Calculated properties

Si: the Si(001) surface with 1 O, 1 Si and 1 H added, structure a86a95 by PBEsol -> E − E_start -1.34 eV